crystal, symmetry, case, method, remark, result
the gas-phase dissociative electron attachment e⁻ + SiH3(nPr) → SiH2(nPr) + H⁻, -, -, PBE0-D3(BJ)//ωB97X-D3(BJ), not checked against measurements, thermochemical threshold energy at 0 K 3.14 eV
Cu(111) with adsorbed BCl3 and no other surface species or termination layer, -, "coverage 1.14 per nm², intact", rev-vdW-DF2, -, shortest bond from adsorbate Cl to surface Cu 2.48 Å
β-Ga2O3, C2/m, "Y on Ga's site, octahedral Ga site, neutral, 1e20 defects/cm³", HSE06 (partly with r2SCAN force constants) + T-matrix and Boltzmann transport, the same calculation in r2SCAN missed its lab check; the longest shear waves are probably too slow, mean phonon-defect scattering rate (1 THz) 0.23 ns⁻¹
amorphous HfO2 with 6.7 OH per 100 Å² of surface, -, "reaction Ru(tmm)(CO)3 → Ru(tmm)(CO)2* + CO (Ru(tmm)(CO)3 = tricarbonyl(trimethylenemethane)ruthenium) at a full inhibitor layer of ethanol (bound by EtOH + OH* → C2H5O* + H2O; 5.9 per nm²), less one molecule per cell,, 1.19 nm² cell, gas at 10 Pa", transition-state theory on HSE06-D3(BJ)//r2SCAN+rVV10, not checked against measurements; one patch of a glass that a learned potential made; with estimated vibrations, "log10 of the net rate per site in s⁻¹, ignoring competing reactions (150 °C) -23.5; log10 of the net rate per site in s⁻¹, ignoring competing reactions (250 °C) -19.0; log10 of the net rate per site in s⁻¹, ignoring competing reactions (350 °C) -16.0"
AlP, #216, "tellurium replacing phosphorus at the intrinsic stacking fault on the (111) plane, charge +1, relative to its site in the bulk on the polar fault's lower-energy side", HSE06 on r2SCAN geometries (VASP), not checked against measurements; uncertain by about 0.005 eV from the potential step across the fault, "site energy (0.4 Å from the fault's middle towards the anion face, in hexagonal stacking) 0.038 eV; site energy (2.8 Å from the fault's middle towards the cation face, in hexagonal stacking) -0.004 eV; site energy (5.9 Å from the fault's middle towards the cation face, in cubic stacking) -0.014 eV"
gaseous Ru(Me-amd)2(CO)2, -, "10 Pa in 100 Pa of N2, Me-amd: N,N'-dimethylacetamidinate", unimolecular rate theory on r2SCAN-D4//PBE0-D3(BJ), the same calculation in ωB97M-V missed its lab check on main-group rates, log10 of an upper bound on the total one-step unimolecular decomposition rate in s⁻¹ (100 °C) -7.4; log10 of an upper bound on the total one-step unimolecular decomposition rate in s⁻¹ (200 °C) -1.4; log10 of an upper bound on the total one-step unimolecular decomposition rate in s⁻¹ (300 °C) 2.1; log10 of an upper bound on the total one-step unimolecular decomposition rate in s⁻¹ (400 °C) 3.9; temperature at which an upper bound on the total one-step unimolecular decomposition rate reaches 0.01 s⁻¹ 190 °C
reaction (Cp)* → CHCHCHCHCH* on N/Ti-terminated TiN(100), -, -, rev-vdW-DF2, this method missed its lab check, activation barrier from the adsorbed reactant 2.43 eV
Pt5GaP, #123, r2SCAN structure, HSE06, the lattice has imaginary phonons at 295 K in one or more functionals, mean Fermi velocity 8.23 ×10⁵ m/s
Lu5Sn3, P63/mcm, r2SCAN structure, LAK + Boltzmann transport with a constant mean free path, the same calculation in r2SCAN missed its lab check; may not be converged, apparent carrier density from the size of the mean Hall coefficient at 295 K 0.771 ×10²² cm⁻³; Hall mobility at 295 K per nm of mean free path 2.15 cm²/(V s)
amorphous SiO2 with 4.1 OH per nm², -, "reaction O-[C4H12NSi]* + Hf(OiPr)4 → O-Hf(OiPr)3* + [C4H12NSi]OiPr (Hf(OiPr)4 = tetraisopropoxohafnium) at a full inhibitor layer of bis(dimethylamino)dimethylsilane (bound by SiMe2(NMe2)2 + H* → SiC4H12N* + C2H7N; 2.1 per nm²), less one molecule per cell,, 1.45 nm² cell", r2SCAN+rVV10, not checked against measurements; an unconfirmed saddle; one patch of a glass that a learned potential made; the reference layer relaxed to a lower form; the slab has a lower form, transition-state energy (relative to the separated reactants) 0.38 eV
B-doped zinc-blende Al0.67Sc0.33N (12.5% of cations replaced), -, "stress-free, one quasi-random Al26Sc16B6N48 cell", LDA, not checked against measurements, lattice constant a 4.422 Å
bare Ru(0001), -, "octylphosphonic acid adsorbed, 1.57 nm² cell", optB88-vdW//r2SCAN+rVV10, not checked against measurements; crowded by its periodic images, molecular adsorption energy (negative if bound) -2.06 eV